vdW-DF2 predicts that In2AuCu3Ir2Sc8 in Pm (remark: doubtful: it includes the strain energy of another functional's geometry) has an energy of mixing from Sc4IrCu2In and Sc4IrAu2In in the R-3m structure of 2.109 meV/atom.